Calculations on a surface Co atom (bonded to H and 9 Co, and to Al of the adsorbate; level with the adsorbate-free surface's top heavy atom) beside the adsorbed product of the step AlHMe2 → AlMe2* + H* on uncovered (0001) face of cobalt (coverage 1.19 per nm²) with PBEsol ΔSCF on r2SCAN+rVV10 geometries (remark: its lab check passed, but had no case like this; the product may have lower forms; about the mean of a spin-split line) yield a ΔBE(Co 2p3/2) vs. the substrate peak of -0.13 eV.